Computed values

When AlB2-type MgB₂ is calculated with LDA, the DOS near EF (about ±0.2 eV) is 0.235 states/eV per atom and the mean Fermi velocity ⟨vF⟩ is 8.324 10⁵ m/s. We ran BLYP on WSiAs in P4/nmm and found that its DOS near EF (about ±0.2 eV) is 0.542 states/eV per atom. When Ta₃Si₅ in P4/mmm (lattice fixed to that of Ta₃Ge₅) is calculated with r2SCAN, the DOS near EF (about ±0.2 eV) is 0.743 states/eV per atom. When MoVS₂Se₂ in P3m1 (ε_biax = +2.4% in the (0001) plane, all other strains zero) is calculated with PBE+D3(BJ) (remark: doubtful: the average over energy may be far from the value at the Fermi level itself, and can even change the other way), the DOS near EF (about ±0.2 eV) is 0.296 states/eV per atom and the electron spin polarization in an energy window around EF is -50.84 %. We ran LDA on MnCoPt₄Al₂ in R3̄m (external pressure of 15 GPa) and found that its DOS near EF (about ±0.2 eV) is 0.929 states/eV per atom, its electron spin polarization in an energy window around EF is -54.60 % and its highest spin moment of any atom is 3.423 μB. We ran r2SCAN on face-centered cubic Au and found that its DOS near EF (about ±0.2 eV) is 0.269 states/eV per atom and its mean Fermi velocity ⟨vF⟩ is 14.19 10⁵ m/s. When Sn₂CGe in Pmm2 is calculated with PBEsol (remark: doubtful: it relaxed to a cell whose proportions differ from the given one's by over 8%), the DOS near EF (about ±0.2 eV) is 0.295 states/eV per atom. We ran revPBE on Cs2InTiH6 in Fm-3m and found that its DOS near EF (about ±0.2 eV) is 0.659 states/eV per atom, its electron spin polarization in an energy window around EF is 100 % and its highest spin moment of any atom is 0.682 μB. We ran LDA on Cu₂Ag₅In₃ in Pm (biaxially strained by -1.5% in the (001) plane) and found that its DOS near EF (about ±0.2 eV) is 0.331 states/eV per atom. When an isolated sheet of TaMoS₄ is calculated with PBEsol, the DOS near EF (about ±0.2 eV) is 0.437 states/eV per atom. When B1 SiC is calculated with LDA, the DOS near EF (about ±0.2 eV) is 0.130 states/eV per atom and the relative total energy (R3m phase taken as zero) is 674.9 meV/atom. We ran PBEsol on Cu in Fm3̄m and found that its DOS near EF (about ±0.2 eV) is 0.296 states/eV per atom, its mean Fermi velocity ⟨vF⟩ is 10.98 10⁵ m/s, its GH is 58.59 GPa, its E_Hill is 157.1 GPa, its elastic stiffness coefficient c11 is 204.3 GPa and its elastic stiffness coefficient c12 is 144.4 GPa. As measured, Cu (Fm-3m) has a shear modulus of 44 GPa (approximate value), a Young's modulus of 129.8 GPa (fcc), a C11 of 168 GPa (fcc, single crystal, 298 K) and a C12 of 121.4 GPa (fcc). When ordered Ni₃Ge₀.₅Si₀.₅ in P4/mmm ([001] axis strained uniaxially by +2%) is calculated with r2SCAN (remark: doubtful), the DOS near EF (about ±0.2 eV) is 0.495 states/eV per atom. When Ge₅Sn in I4̄m2 is calculated with SCAN (remark: doubtful), the DOS near EF (about ±0.2 eV) is 0.028 states/eV per atom. We ran PBE on Ti₃VSi₄ in Pmmm and found that its DOS near EF (about ±0.2 eV) is 0.647 states/eV per atom. When Ni2AgCuAl2 in Amm2 (+1.2% biaxial strain in the (001) plane) is calculated with PBEsol, the DOS near EF (about ±0.2 eV) is 0.385 states/eV per atom, the strain-induced change in total energy is 3.681 meV/atom and the mean biaxial stress (tension positive) is 3.288 GPa. We ran PBEsol on LiMg₂ in P6₃/mmc ([0001] axis strained uniaxially by -2%) (remark: doubtful) and found that its DOS near EF (about ±0.2 eV) is 0.384 states/eV per atom. We ran WC on LuGaSn in Imma and found that its DOS near EF (about ±0.2 eV) is 0.524 states/eV per atom. We ran PBE on FeCoPt in Imm2 and found that its DOS near EF (about ±0.2 eV) is 1.087 states/eV per atom, its mean Fermi velocity ⟨vF⟩ is 2.761 10⁵ m/s, its electron spin polarization in an energy window around EF is -64.40 % and its highest spin moment of any atom is 2.713 μB. We ran LDA on NiHf₂ in Fm3̄m (remark: doubtful) and found that its DOS near EF (about ±0.2 eV) is 1.486 states/eV per atom. When α-ThSi2-type SrSi₂ (ε_biax = +1.5% in the (001) plane, all other strains zero) is calculated with PBE, the DOS near EF (about ±0.2 eV) is 0.311 states/eV per atom, the strain-induced change in total energy is 3.391 meV/atom and the mean biaxial stress (tension positive) is 1.580 GPa. We ran PBE on GeInGaS₄ in I4̄m2 and found that its DOS near EF (about ±0.2 eV) is 0.192 states/eV per atom. When PtCoNi2Ge2Si2 in Pm (-1% biaxial strain in the (010) plane) is calculated with PBE, the DOS near EF (about ±0.2 eV) is 0.319 states/eV per atom, the strain-induced change in total energy is 1.040 meV/atom and the mean biaxial stress (tension positive) is -1.493 GPa. We ran optB88-vdW on 1T-TiSe2 in P-3m1 and found that its DOS near EF (about ±0.2 eV) is 0.283 states/eV per atom and its mean Fermi velocity ⟨vF⟩ is 3.462 10⁵ m/s.